LDA run on ordered Ge0.25Si0.75 (R3m, rhombohedral), biaxially strained by -0.8% in the (0001) plane finished: atomic volume = 20.3 Å^3/atom
PBEsol run on CaIrRh3Y (R3m, rhombohedral), sheared by +1.2% between the [0001] and [1-100] axes finished: density of electronic states g(E) within roughly 0.2 eV on either side of the Fermi level = 0.837 states/eV per atom, E_strain = 0.465 meV atom⁻¹, shear component of the stress tensor = 0.710 GPa
N12 run on wurtzite-kesterite Ag2S4SnZn, biaxially strained by -0.75% in the (001) plane finished: computed band-gap energy = 1.01 eV
PET-OMAD-S (machine-learned potential) run on As3BiSe4Zr4 (Cm, monoclinic) finished: atomic volume = 21.0 Å^3/atom
PBEsol run on CaTe6Zn5 (P3m1, trigonal) (remark: doubtful) finished: orientationally averaged electronic relative permittivity ε_r,∞ = 8.213, isotropically averaged refractive index n(λ → ∞) = 2.866
LDA run on F2SeTeY2 (C2/m, monoclinic) finished: atomic volume = 21.3 Å^3/atom
LDA run on BaCa2Zn (P4/mmm, tetragonal) finished: density of electronic states g(E) within roughly 0.2 eV on either side of the Fermi level = 1.113 states/eV per atom, mean magnitude of the group velocity on the Fermi surface = 2.696 10⁵ m/s
GFN1-xTB (tight binding) run on Al2InP3 (I-4m2, tetragonal) finished: atomic volume = 23.1 Å^3/atom
DSH run on O2Zn (Pa-3, cubic) finished: computed min. direct gap = 6.027 eV
PET-OMat-S (machine-learned potential) run on MnPPd5 (P4/mmm, tetragonal) (remark: without LO-TO splitting) finished: maximum zone-center phonon frequency (no LO-TO splitting) = 318 cm⁻¹
LDA run on GePdTi (P-62m, hexagonal), (0001)-plane biaxial strain: +3.6%, cell clamped out of plane finished: computed band-gap energy = 0.00 eV
LDA run on epsilon-InSe (P-6m2) finished: atomic volume = 27.9 Å^3/atom
r²SCAN run on Zn4SSe3 (P3m1), -1% biaxial strain in the (0001) plane finished: lattice constant a = 3.912 Å, unit-cell parameter c = 13.06 Å, density = 5.090 g/cm³, average nearest-neighbour interatomic distance = 2.395 Å, min. S–1NN distance = 2.334 Å, longest S–X distance (X = first-shell neighbor) = 2.372 Å
AM05 run on CsNa2As (Fm-3m) finished: bulk modulus B = 21 GPa
PBEsol run on AgLaO2 (R-3m, rhombohedral) finished: frequency of the lowest Γ-point optical mode (negative values denote imaginary frequencies) = 86.56 cm⁻¹, orientationally averaged electronic relative permittivity ε_r,∞ = 4.952, isotropically averaged refractive index n(λ → ∞) = 2.225, birefringence (n_e − n_o) = -0.072
PET-MAD-S 1.6 (machine-learned potential) run on RbAuClF2 (C2/m) (remark: doubtful: it relaxed to a cell whose proportions differ from the given one's by over 8%) finished: atomic volume = 23.9 Å^3/atom
r²SCAN run on Ag3AuCsP2Rb (Cm, monoclinic) (remark: doubtful) finished: total (electronic + ionic) dielectric constant = 12.3
PBEsol run on Al2ClCuSe3 (Cm, monoclinic) finished: frequency of the lowest Γ-point optical mode (negative values denote imaginary frequencies) = 53.47 cm⁻¹
r²SCAN run on C2Nb2Ti (R-3m, rhombohedral) finished: electron-phonon resistivity at 300 K = 19.8 μΩ-cm
PET-OMat-S (machine-learned potential) run on HfNiRuSi2 (I-4m2, tetragonal) finished: bulk modulus B = 186 GPa
SCAN run on MgIr3 (Imm2), at 3 GPa finished: atomic volume = 13.7 Å^3/atom
vdW-DF-cx run on Al2Se2Te (I41md, tetragonal), under 8 GPa finished: atomic volume = 23.3 Å^3/atom
HISS run on CuLaPdZn (R3m, rhombohedral) finished: Debye temperature from elastic constants = 236.5 K
LDA run on O4Ru (C2/c, monoclinic), under 3 GPa finished: atomic volume = 12.0 Å^3/atom
HSE06 run on As2Cd (I4122, tetragonal), biaxially strained by -1.5% in the (110) plane finished: strain along the (110) plane normal = 0.873 %
PET-OMat-S (machine-learned potential) run on AlBN2 (Pmn21, orthorhombic) finished: average κ_L at 300 K = 52.10 W/m·K, average lattice thermal conductivity of the isotopically pure crystal at 300 K = 53.08 W/m·K
HSE06 run on AuInNiPd (Pmmm, orthorhombic), biaxially strained by -1% in the (001) plane finished: frequency of the lowest Γ-point optical mode (negative values denote imaginary frequencies) = 90.85 cm⁻¹
PBEsol run on AgAl2CuTe4 (I-4, tetragonal) finished: atomic volume = 28.4 Å^3/atom
r²SCAN run on Fe3Mo (I4/mmm, tetragonal) (remark: doubtful: it relaxed to a cell whose proportions differ from the given one's by over 8%) finished: magnetic moment = 1.58 Bohr magnetons per atom
r²SCAN run on CuNbNiRu (Pmmm, orthorhombic) finished: frequency of the lowest Γ-point optical mode (negative values denote imaginary frequencies) = 158.0 cm⁻¹, λ = 0.108, conduction-electron mean free path at 300 K = 24.09 nm
r2SCAN+rVV10 run on CdPSb (P3m1, trigonal) finished: density of electronic states g(E) within roughly 0.2 eV on either side of the Fermi level = 0.331 states/eV per atom, modulus of rigidity (Hill average) = 28.07 GPa, E_Hill = 72.87 GPa, elastic tensor component C11 = 105.6 GPa, elastic tensor component C12 = 30.32 GPa, elastic tensor component C13 = 43.90 GPa
HSE06 run on Ca4ZnCuO6 (C2/m) finished: computed band-gap energy = 2.72 eV